DFT results

* reaction Rh(CH2CHCHCH2)Cp(g) + 2 HCHO(g) → Rh(s) + 9/2 C2H2(g) + 2 CO(g) + 3 H2(g): ωB97M(2) with measured sublimation enthalpies (remark: the same calculation in ωB97M-V missed its lab check) ΔHr at 298 K 8.59 eV
* reaction 1/2 [RuF5]2(g) + 5/2 CH3CH2OH(g) → Ru(s) + 5/2 CH3CHO(g) + 5 HF(g): ωB97M-V with measured sublimation enthalpies (remark: this method missed its lab check) ΔHr at 298 K -2.95 eV
* reaction Mo(PhEt)2(g) → Mo(s) + 3/2 cyclo[C(CHCH2)CHCHCHCHCH](g) + 2 C2H4(g), PhEt: ethylbenzene: CCSD(T) with measured sublimation enthalpies ΔHr at 298 K 1.34 eV